Y$_3$Au$_2$Ge$_4$ (C2/m, No. 12) | TM | DOS near E$_F$ (about ±0.2 eV): 0.391 states/eV per atom
arsenopyrite-type FeAsTe, (010) surface, 6.0 Å thick film | HSE06 | E$_{vac}$ − E$_{CBM}$: 4.51 eV
Ru$_2$PtCuAl$_2$ (Cmmm, No. 65), (100) surface, 8.3 Å thick film | BLYP | surface energy: 1.59 J/m²
quaternary Heusler TiFeCoSn | r2SCAN (remark: doubtful) | net magnetic moment μ: 0.46 μB per atom
Li$_8$Te$_3$SeO$_{16}$ (P2, No. 3) | PBEsol | low-frequency dielectric constant: 9.6
Zr$_2$NbSi$_2$ (P4/mbm, No. 127), Nb$_{Zr}$ (q = 0), vs. pure elements, 30 atoms/cell | HSE06 (remark: doubtful: it includes the strain energy of another functional's geometry) | formation enthalpy: 0.49 eV
Pd$_3$Te$_2$ (Ibam, No. 72), (010) surface, 16.4 Å thick film | HSE12 | calculated E$_{gap}$: 0.00 eV
BaPt2Sb2 (C2/m) | LDA (remark: doubtful: it includes the strain energy of another functional's geometry) | ΔH$_f$: -0.79 eV/atom
GaSe2, I substituting for Se (2-fold site) in a sheet, 1 in 48 | PBEsol | total magnetization of the cell: 1 μ_B | maximum spin magnetic moment on a single atom: 0.178 μ_B
In$_4$Al$_3$Sb$_7$ (Imm2, No. 44), Pb$_{In}$ (site 2 of 2), 1/8 substitution | HSE06 | calculated widest band gap in the vicinity of the Fermi level: 0.367 eV | calculated HOMO-LUMO gap: 0.000 eV
CrAg$_8$ (I4/mmm, No. 139), (001) surface, 4.1 Å thick film | HSE06 (remark: doubtful) | DOS near E$_F$ (about ±0.2 eV): 0.364 states/eV per atom | spin polarisation near the Fermi level: -10.22 %
NaAl$_2$TaO$_6$ (R$\bar{3}$, No. 148) | PBEsol | unit-cell edge length a: 5.150 angstrom | lattice parameter c: 14.36 angstrom | ρ$_{calc}$: 5.345 g/cm³ | mean nearest-neighbour distance: 1.889 angstrom | average bond length from Al to its 3 closest atoms: 1.826 angstrom
ScRuGa (P$\bar{6}$2m, No. 189) | r2SCAN | unit-cell edge length a: 7.129 angstrom | lattice parameter c: 3.313 angstrom
Ca5Ag (P4/mmm), (110) surface, 8.0 Å film | HISS | DOS near E$_F$ (about ±0.2 eV): 0.802 states/eV per atom
Sc$_2$Au$_2$Zn$_3$ (C2/m, No. 12), Zn$_{i}$ (q = 0), vs. pure elements, 28 atoms/cell | PBEsol | formation enthalpy: 0.52 eV
SrCaMnSe3 (Cmcm), Ag substituting for Mn, 1 in 6 | HSE06 (remark: not the ground state) | calculated widest band gap in the vicinity of the Fermi level: 2.031 eV | calculated HOMO-LUMO gap: 0.000 eV | total magnetization of the cell: 24 μ_B | maximum spin magnetic moment on a single atom: 4.391 μ_B
GeSiO$_4$ (P$\bar{4}$2$_1$m, No. 113) | PBEsol | cell volume per atom: 8.6 Å^3/atom
Zr$_2$Sn$_3$S$_5$Se$_5$ (Cm, No. 8), 2D sheet, 1-layer | rVV10 | E$_{vac}$ − E$_{CBM}$: 6.08 eV
Ga2Al2P3As (P3m1), neutral Al vacancy (next to 4 P), 32-atom cell, from the pure elements | HSE06 (remark: doubtful: it includes the strain energy of another functional's geometry) | formation enthalpy: 5.56 eV
CaYSe$_2$F (P4/nmm, No. 129), (100) surface, 7.9 Å thick film | HSE06 (remark: doubtful: it includes the strain energy of another functional's geometry) | surface energy: 0.60 J/m²
In$_6$GaN$_2$As$_5$ (Cm, No. 8) | r2SCAN | unit-cell edge length a: 7.009 angstrom | b lattice parameter: 4.046 angstrom | lattice parameter c: 23.52 angstrom
AuPd$_2$InSn$_2$ (P$\bar{3}$m1, No. 164), (10$\bar{1}$0) surface, 11.9 Å thick film | r2SCAN | mean nearest-neighbour distance: 2.724 angstrom | film thickness (nucleus to nucleus): 9.946 angstrom | closest atom–atom distance: 2.619 angstrom
β-Al2TiO5 (Cmcm), Sn substituting for Al, 1 in 12 | PBEsol (remark: doubtful) | total magnetization of the cell: 0.060 μ_B | maximum spin magnetic moment on a single atom: 0.153 μ_B
LaTeO$_4$F (C2/m, No. 12) | HSE06 | unit-cell edge length a: 9.861 angstrom | b lattice parameter: 7.670 angstrom | lattice parameter c: 7.267 angstrom | ρ$_{calc}$: 4.414 g/cm³ | mean nearest-neighbour distance: 1.954 angstrom | β angle of the conventional unit cell: 106.9 deg
VAl$_2$Cl$_8$ (C2/c, No. 15), Va$_{Al}$ (q = 0), vs. pure elements, 44 atoms/cell | BEEF-vdW (remark: doubtful: it includes the strain energy of another functional's geometry) | formation enthalpy: 3.61 eV
beta′-MoO$_3$ (P2$_1$/c, No. 14), Lu$_{Mo}$ (site 1 of 2), 1/8 substitution | HSE06 (remark: doubtful) | substitution energy: 2.47 eV
AlGaTeSe$_4$ (I$\bar{4}$, No. 82) | sX-LDA (remark: doubtful) | electron band mass: 0.25 m_e
FePd$_4$Ni$_7$ (P2/m, No. 10) | PBEsol | net magnetic moment μ: 0.74 μB per atom
ZrGe$_4$SiN$_8$ (R3m, No. 160), Va$_{N}$ (q = 0) (next to 3 Ge and 1 Si), 28-atom simulation cell | r2SCAN (remark: doubtful: the moment doesn't fit the electron count, so bands are partly filled on this k-mesh) | total magnetization of the cell: 0.562 μ_B | maximum spin magnetic moment on a single atom: 0.072 μ_B
Ge$_5$Si$_7$C$_4$ (P1, No. 1), Va$_{Ge}$ (q = 0) (site 4 of 5), vs. pure elements, 32 atoms/cell | LDA (remark: doubtful: it includes the strain energy of another functional's geometry) | formation enthalpy: 0.63 eV
La$_2$AlSi (Amm2, No. 38), (010) surface, 9.0 Å thick film | HISS+SOC (remark: doubtful: it includes the strain energy of another functional's geometry) | surface energy: 1.19 J/m²
Sr$_3$LaTaAl$_3$O$_{12}$ (Amm2, No. 38), Va$_{Sr}$ (q = 0) (site 1 of 2), vs. pure elements, 40 atoms/cell | r2SCAN | formation enthalpy: 9.62 eV